Calculated properties

| compound | space group | system | functional | remark | result |
|---|---|---|---|---|---|
| cubic perovskite AgZnF$_{3}$ | - | - | SCAN | - | calculated E$_{g}$ 2.0 eV |
| orthorhombic Lu3 Nb1 O7 | Pnma | - | mBEEF | doubtful: it includes the strain energy of another functional's geometry | E$_{f}$ -3.6 eV atom⁻¹ |
| LiAgC2 | P-6m2 | +1.5% biaxial strain in the (0001) plane | r2SCAN meta-GGA | - | volume 17 Å³/atom |
| orthorhombic Al1 Au4 Ga1 Y6 | Pmmm | - | r2SCAN meta-GGA | - | volume 23 Å³/atom |
| trigonal Cs2 I6 Li1 V1 | P$\bar{3}$m1 | uniaxial strain ∥ [0001]: +3%, transverse dimensions constant | HSE06 hybrid DFT | - | magnetic moment per atom 0.2 μB/atom |
| trigonal Hf2 Se6 Zr1 | P$\bar{3}$1m | - | HSE06+D3(BJ) | doubtful: it includes the strain energy of another functional's geometry | E$_{f}$ -1.5 eV atom⁻¹ |
| monoclinic Cu2 Ti2 V1 Zr3 | C2 | with the lattice vectors of Zr$_{3}$Ti$_{2}$VPd$_{2}$ | r2SCAN meta-GGA | - | magnetic moment per atom 0.1 μB/atom |
| orthorhombic Mg6 Pt5 Rh1 | Cmmm | [010] axis strained uniaxially by -3% | LDA (VWN) | - | DOS near E$_{F}$ (about ±0.4 eV) 0.267 states/eV per atom |